Calculated properties

Q: What does r²SCAN+rVV10 give for AlAgTeS [Cc]?
A: The phonon contribution to the Helmholtz free energy (T = 50 K) is 33 meV per atom, the phonon contribution to the Helmholtz free energy (T = 100 K) is 27 meV per atom, the phonon contribution to the Helmholtz free energy (T = 200 K) is 5 meV per atom, the phonon contribution to the Helmholtz free energy (T = 298 K) is -28 meV per atom, the phonon contribution to the Helmholtz free energy (T = 600 K) is -171 meV per atom and the phonon contribution to the Helmholtz free energy (T = 1000 K) is -419 meV per atom.

Task: estimate the HSE06 + spin-orbit coupling result for p-type carriers in chalcopyrite Ga0.5Al0.5N.
Answer: Seebeck coefficient S at T = 900 K and doping concentration 1e+18 cm⁻³ 816 uV/K, Seebeck coefficient S at T = 900 K and doping concentration 1e+19 cm⁻³ 618 uV/K, Seebeck coefficient S at T = 900 K and doping concentration 1e+20 cm⁻³ 420 uV/K and Seebeck coefficient S at T = 900 K and doping concentration 1e+21 cm⁻³ 228 uV/K

Task: estimate the HSE06 + spin-orbit coupling result for negative charge carriers (e⁻) in I-WCu2S4.
Answer: maximum PF/τ at 300 K 7.8 ×10¹⁰ W/(m K² s), maximum PF/τ at 600 K 22 ×10¹⁰ W/(m K² s) and maximum PF/τ at 900 K 28 ×10¹⁰ W/(m K² s)

Task: estimate the HSE06 + spin-orbit coupling result for negative charge carriers (e⁻) in SrP2 [P21/c].
Answer: Seebeck coefficient S at T = 600 K and doping concentration 1e+18 cm⁻³ -529 uV/K, Seebeck coefficient S at T = 600 K and doping concentration 1e+19 cm⁻³ -334 uV/K, Seebeck coefficient S at T = 600 K and doping concentration 1e+20 cm⁻³ -164 uV/K and Seebeck coefficient S at T = 600 K and doping concentration 1e+21 cm⁻³ -83 uV/K

Q: What does HSE06 + spin-orbit coupling give for p-type carriers in ZnNa2Ge [Cmcm]?
A: The maximum PF/τ at 300 K is 2.2 ×10¹⁰ W/(m K² s), the maximum PF/τ at 600 K is 10 ×10¹⁰ W/(m K² s) and the maximum PF/τ at 900 K is 25 ×10¹⁰ W/(m K² s).

Task: estimate the r²SCAN + spin-orbit coupling result for Ba2ZnBiSb [Cmc21] (remark: The undoped crystal's own electrons and holes change the coefficient by 10 μV/K or more up to 10¹⁸ per cm³ at 300 K, up to 10¹⁹ at 600 K and up to 10¹⁹ at 900 K, and the second set's often at heavier doping and lower temperature too. Those values, of which some even have their sign reversed, hang on the gap, and on giving electrons and holes the same relaxation time. r2SCAN usually makes a gap too narrow. HSE06 gives these bands a gap of 0.25 eV).
Answer: intrinsic Seebeck coefficient along the c axis at 300 K -241 uV/K, intrinsic Seebeck coefficient along the c axis at 600 K -132 uV/K and intrinsic Seebeck coefficient along the c axis at 900 K -63 uV/K

Task: estimate the HSE06 + spin-orbit coupling result for electrons in AlTaO4 [Pnc2].
Answer: maximum PF/τ at 300 K 17 ×10¹⁰ W/(m K² s), maximum PF/τ at 600 K 21 ×10¹⁰ W/(m K² s) and maximum PF/τ at 900 K 21 ×10¹⁰ W/(m K² s)

Task: estimate the r²SCAN + spin-orbit coupling result for p-type carriers in Sr2CN2F2 [P-3m1] (remark: The holes are so heavy that they may hop rather than move in bands, which the calculation assumes).
Answer: Seebeck coefficient S at T = 600 K and doping concentration 1e+18 cm⁻³ 896 uV/K, Seebeck coefficient S at T = 600 K and doping concentration 1e+19 cm⁻³ 697 uV/K, Seebeck coefficient S at T = 600 K and doping concentration 1e+20 cm⁻³ 499 uV/K and Seebeck coefficient S at T = 600 K and doping concentration 1e+21 cm⁻³ 299 uV/K

Task: estimate the HSE06 result for BaCa2In6O12 [P-6].
Answer: high-frequency dielectric constant ε_∞ 4.02, index of refraction 2.00, n_max − n_min 0.029, normal-incidence reflectance below the band gap 0.112 and electronic polarisability 33.1 Å³ per formula unit

Q: What does r²SCAN+rVV10 give for RbMnP [P4/nmm]?
A: The calculated E_g (direct) is 1.31 eV.

Task: estimate the r2SCAN result for LiMgN2H18B3 [P63/m].
Answer: maximum phonon frequency 3521 cm⁻¹, highest LO phonon frequency at Γ 3521 cm⁻¹, phonon band center 1167 cm⁻¹, Debye temperature from the mean phonon frequency 2238 K, widest phononic band gap 912 cm⁻¹ and zero-point energy 217.0 meV per atom

Task: estimate the r²SCAN+U+rVV10 result for Ta2CrF12 [P-1].
Answer: convex hull distance ΔE_hull 0.0 meV per atom, calculated density 5.24 g/cm³ and formation energy E_f calculated with spin–orbit coupling (SOC) -3.333 eV/atom

Task: estimate the PBEsol + spin-orbit coupling result for Y3SiTe2 [Immm].
Answer: superconducting transition temperature for μ* = 0.10 0.00 K and superconducting transition temperature for μ* = 0.16 0.00 K

Q: What does r2SCAN give for La2SiO5 [C2/c]?
A: The per-axis rms displacement of La atoms from equilibrium at 298 K is 0.081 Å, the per-axis rms displacement of Si atoms from equilibrium at 298 K is 0.073 Å and the per-axis rms displacement of O atoms from equilibrium at 298 K is 0.103 Å.

Task: estimate the r²SCAN+U result for Mn3NiCu2O8 [R-3m] (temperature: 600 K).
Answer: frequency at 50% cumulative lattice thermal conductivity for 100 nm grains 82 cm⁻¹ and frequency at 90% cumulative lattice thermal conductivity for 100 nm grains 247 cm⁻¹

Task: estimate the r2SCAN result for rock salt AlN.
Answer: convex hull distance ΔE_hull 169 meV per atom, cohesive energy per atom 5.65 eV/atom and calculated density 4.14 g/cm³
Experiment gives AlN (cph, P63mc) a density of 3.27 g/cm³ (from lattice parameter). Experiment gives AlN (wurtzite, P63mc) a cohesive energy of 5.8 eV per atom.